Simulation summary

## VPt14Ni (P4/mmm), neutral platinum-site vacancy (v_Pt) (site 2 of 5), 32-atom simulation cell
r2SCAN meta-GGA results
DOS within ~0.4 eV of E_F: 1.181 states/eV per atom
spin polarization around the Fermi energy: 0.72 %
largest local spin magnetic moment μ_spin: 1.383 μ_B

## zircon-type LuVO4 (I41/amd), (100) surface, 10.5 Å film
MACE-MPA-0 (machine-learned potential) results
γ_surf: 0.66 J m⁻²

## NaNbRhIn (F-43m)
r2SCAN meta-GGA results
longitudinal acoustic velocity (polycrystalline average): 5.004 km/s
polycrystalline shear wave velocity: 2.588 km/s
elastic Debye temperature θ_D: 335.2 K

## TaRh8 (I4/mmm)
N12 results
DOS within ~0.2 eV of E_F: 1.194 states/eV per atom

## Sc2NiAl8 (P4/mmm), Lu substituting for Sc, 1 in 8
GGA-PBEsol results
DOS within ~0.4 eV of E_F: 0.328 states/eV per atom

## Sn3SiO8 (P2/m)
GGA-PBEsol results
ε_∞ (isotropic average): 4.425
direction-averaged n(0): 2.103

## Mg2AlNb6C3 (Cm)
HSE03 results
calculated band gap: 0.00 eV

## Be2ZnSe3 (Cc)
HSEsol results
calculated lowest direct bandgap: 3.721 eV

## Ta3Ni (Pm-3n)
SOGGA results
DOS within ~0.4 eV of E_F: 0.984 states/eV per atom

## infinite-layer CaCuO2, scandium substituting for calcium (Sc_Ca), 1/8 substitution
PBEsol+DMFT results
max. long-lived d moment (PM state): 0.135 μ_B
maximum short-time (τ = 0) d-shell moment: 0.725 μ_B

## Mo2ZnO4 (P-1), neutral molybdenum-site vacancy (V_Mo) (site 2 of 2), 42-atom simulation cell
r2SCAN meta-GGA results
DOS within ~0.4 eV of E_F: 0.245 states/eV per atom

## TiCoPtAl (I-4m2), niobium substituting for titanium (Nb_Ti), 1/8 substitution
PET-OMat-S (machine-learned potential) results
substitution energy: 1.14 eV

## BaAgSn (P4/nmm), neutral Ag-on-Sn antisite, 24-atom cell, from the pure elements
r2SCAN meta-GGA results
formation energy: 0.77 eV

## RbI3 (Pnma), cesium substituting for rubidium (Cs_Rb), 1/8 substitution
mBEEF results
calculated largest gap near E_F: 2.260 eV
calculated energy gap between occupied and unoccupied states: 2.260 eV

## Ti3Mo2Pt (P4/mmm)
GGA-PBEsol results
bulk modulus B_0: 196 GPa

## MgBi2O6 (P42/mnm), (001) surface, 4.9 Å film
GGA-PBEsol results
conduction band minimum below the vacuum level: 6.13 eV

## orthorhombic MgGeN2 (Pna21), bismuth substituting for germanium (Bi_Ge), 1/8 substitution
r2SCAN meta-GGA results
M_tot per cell: 1 μ_B
largest local spin magnetic moment μ_spin: 0.234 μ_B

## Tl2ReCl2Br4(110) (C2/m), thickness t = 11.5 Å
HISS results
remark: not the ground state
largest local spin magnetic moment μ_spin: 2.180 μ_B

## LuHf2In5 (Cmmm)
HSE12+SOC results
calculated band gap: 0.00 eV

## FrRb2Ag3As2 (R-3m), Si substituting for As, 1 in 8
r2SCAN meta-GGA results
substitution energy: 2.32 eV

## YFeB(100) (P4/nmm), thickness t = 7.0 Å
PBEsol+SOC results
electron work function: 3.80 eV

## Nb4NiP(101) (P4/mcc), thickness t = 5.8 Å
PET-OMat-S (machine-learned potential) results
γ_surf: 2.13 J m⁻²

## W2TiSi2C5 (P3m1), gallium substituting for silicon (Ga_Si) (site 2 of 2), 1/8 substitution
MACE-MPA-0 (machine-learned potential) results
substitution energy: 1.28 eV

## Cs5CuBi2 (R-3m)
GGA-PBEsol results
calculated band gap: 0.48 eV